Computed values

1. Ti3CN2 (space group P-3m1, trigonal): MACE-MPA-0 (machine-learned potential) volume 9.8 Å³/atom
2. Zn2MgSi3N6 (space group P31m, trigonal): GGA-PBE mean electron effective mass 0.25 m_e
3. GeSiO4 (100) (space group P-421m, tetragonal), 6.5 Å film: GGA-PBE surface energy 0.84 J/m2
4. NaNCO (space group R3m), (11-20) surface, 8.6 Å film: GGA-PBE electron affinity 1.42 eV
5. InGaAlN3 (space group P21): SCAN calculated band gap 2.24 eV
6. BaFe2Se3 (space group Pnma): GGA-PBE (remark: not the ground state) net magnetic moment 1.04 μB/atom
7. potassium tin arsenide (KSnAs) (space group P63mc, hexagonal), (10-10) face, 14.2 Å film: GGA-PBEsol (remark: doubtful: the cells may differ in a second way, such as a distortion that only some of them made, so their differences needn't come from the stated change) work function 3.48 eV
8. PdSe2O5 (space group C2/c): rVV10 shear modulus (Hill average) 18.73 GPa, Young's modulus (Hill average) 46.07 GPa, Poisson's ratio (Hill average) 0.230
9. MgZnO2 (space group P3m1), N substituting for O (next to 1 Mg and 3 Zn), under +2.4% of biaxial strain in the (0001) plane, 16.7% N: GGA-PBE net spin moment of the cell 1 μB, largest spin moment on one atom 0.427 μB
10. Ti2CN (110) (space group P4/mmm, tetragonal), 8.5 Å film: r²SCAN density of states within about 0.2 eV of the Fermi level 0.246 states/eV per atom
11. In3Al3P2Sb4 (space group P3m1), neutral In vacancy (next to 4 Sb), 36-atom cell: GGA-PBE mean outward shift of the defect site's first shell of neighbours -0.503 Å, largest shift of a host atom 0.525 Å
12. strontium aluminum tin hydride (SrAlSnH) (space group P3m1, trigonal), (11-20) face, 6.7 Å film: HSE calculated band gap 0.44 eV
13. scandium gallium aluminum nitride (Sc3GaAlN5) (space group Cm, monoclinic), neutral missing scandium atom (site 3 of 3), 30-atom cell: r²SCAN (remark: doubtful: the moment doesn't fit the electron count, so bands are partly filled on this k-mesh) calculated widest gap near the Fermi level 1.254 eV, calculated gap between filled and empty levels 0.000 eV
14. BaSrSi4 (space group I-4m2), (100) surface, 6.7 Å film: GGA-PBEsol surface energy 0.88 J/m2
15. palladium nickel silicide (PdNiSi2) (space group Pmc21, orthorhombic), (010) face, 5.8 Å film: GGA-PBEsol work function 4.35 eV
16. palladium disulfide (PdS2) (space group Pbca, orthorhombic), neutral palladium interstitial, 24-atom cell: GGA-PBE (remark: doubtful: the average over energy may be far from the value at the Fermi level itself, and can even change the other way) density of states within about 0.4 eV of the Fermi level 0.271 states/eV per atom
17. marcasite-type FeSe2 (space group Pnnm), neutral Fe vacancy, 24-atom cell: optB86b-vdW (remark: doubtful: the moment doesn't fit the electron count, so bands are partly filled on this k-mesh) net spin moment of the cell 0.630 μB, largest spin moment on one atom 0.176 μB
18. magnesium monoxide (MgO), (001) face, 16.8 Å film: PBE+D3 calculated smallest direct gap 4.000 eV; vs experiment: bulk MgO (rock-salt, Fm-3m): band gap 8.0 eV (approximate value)
19. Sn2SiGeO8 (space group Cmmm, orthorhombic): MACE-MPA-0 (machine-learned potential) volume 10.6 Å³/atom
20. manganese platinum antimonide (MnPtSb) (space group P42/mmc, tetragonal), copper substituting for manganese, 12.5% Cu: GGA-PBEsol density of states within about 0.4 eV of the Fermi level 0.491 states/eV per atom, spin polarisation near the Fermi level -17.84 %, net spin moment of the cell 30.59 μB, largest spin moment on one atom 3.972 μB
21. delafossite RhCuO2, palladium substituting for rhodium, 14.3% Pd: r²SCAN (remark: doubtful) net spin moment of the cell 1 μB, largest spin moment on one atom 0.668 μB
22. SnSiO4 (space group Cmmm), neutral O vacancy (next to 1 Si and 2 Sn), under +1% of biaxial strain in the (001) plane ({001} on the underlying tetragonal axes), 24-atom cell: GGA-PBEsol mean outward shift of the defect site's first shell of neighbours -0.101 Å, largest shift of a host atom 0.222 Å
23. SnSi5C2 (space group Cm), (010) surface, 8.9 Å film: GGA-PBE calculated band gap 0.00 eV
24. Al2GaP2As (space group P3m1, trigonal): PBE+D3 calculated widest gap near the Fermi level 1.532 eV, calculated gap between filled and empty levels 1.532 eV